r2SCAN predicts that La2 Sn2 Sr1 (space group P4/mbm, No. 127) has a DOS at E_F of 0.44 per eV per atom.
r2SCAN+rVV10 gives La3 Sb1 (space group Pm3̄m, No. 221) a density of states at the Fermi energy including spin-orbit interaction of 1.11 per eV per atom.
r2SCAN predicts that Rh2 Y1 Zn4 (space group P4₂/mnm, No. 136) has a ratio of absorption cross-section to particle volume for a small sphere suspended in water at wavelengths of 400 to 700 nm of 17 μm²/μm³ and a ratio of absorption cross-section to particle volume for a small sphere suspended in water at wavelengths of 700 to 1350 nm of 4.8 μm²/μm³.
r2SCAN+U predicts that Mn1 O5 Se1 (space group C2/c, No. 15) has an electron effective mass m* of 1.80 m_0.